Tm2NiSn6 (space group Cmmm); DFT-r2SCAN; interband part of Im ε(ω) at a photon energy of 0.5 eV 56; interband part of Im ε(ω) at a photon energy of 0.75 eV 52; interband part of Im ε(ω) at a photon energy of 1 eV 33; interband part of Im ε(ω) at a photon energy of 1.25 eV 31; interband part of Im ε(ω) at a photon energy of 1.5 eV 33; interband part of Im ε(ω) at a photon energy of 2 eV 24
N₂SnZr₃ (space group P6₃/mmc); DFT-r2SCAN; interband part of Im ε(ω) at a photon energy of 3 eV 11; interband part of Im ε(ω) at a photon energy of 5 eV 6.1
Fe5Ga2Al (space group I4/mmm); DFT-r2SCAN; interband part of Im ε(ω) at a photon energy of 3 eV 12; interband part of Im ε(ω) at a photon energy of 5 eV 8.0
B₄HfNb (space group Immm); DFT-r2SCAN; interband part of Im ε(ω) at a photon energy of 0.5 eV 53; interband part of Im ε(ω) at a photon energy of 0.75 eV 35; interband part of Im ε(ω) at a photon energy of 1 eV 31; interband part of Im ε(ω) at a photon energy of 1.25 eV 23; interband part of Im ε(ω) at a photon energy of 1.5 eV 20; interband part of Im ε(ω) at a photon energy of 2 eV 14
Pt₂Sc₃ (space group R3̄); DFT-r2SCAN; interband part of Im ε(ω) at a photon energy of 0.5 eV 91; interband part of Im ε(ω) at a photon energy of 0.75 eV 54; interband part of Im ε(ω) at a photon energy of 1 eV 40; interband part of Im ε(ω) at a photon energy of 1.25 eV 29; interband part of Im ε(ω) at a photon energy of 1.5 eV 24; interband part of Im ε(ω) at a photon energy of 2 eV 16
SrTaGe3 (space group P63/mmc); DFT-r2SCAN; interband part of Im ε(ω) at a photon energy of 3 eV 17; interband part of Im ε(ω) at a photon energy of 5 eV 8.3
Ni₄Pt₃Ti (space group I4/mmm); DFT-r2SCAN; interband part of Im ε(ω) at a photon energy of 0.5 eV 119; interband part of Im ε(ω) at a photon energy of 0.75 eV 96; interband part of Im ε(ω) at a photon energy of 1 eV 70; interband part of Im ε(ω) at a photon energy of 1.25 eV 51; interband part of Im ε(ω) at a photon energy of 1.5 eV 45; interband part of Im ε(ω) at a photon energy of 2 eV 30
Mg3Au2 (space group I4/mmm); DFT-r2SCAN; interband part of Im ε(ω) at a photon energy of 3 eV 4.5; interband part of Im ε(ω) at a photon energy of 5 eV 2.7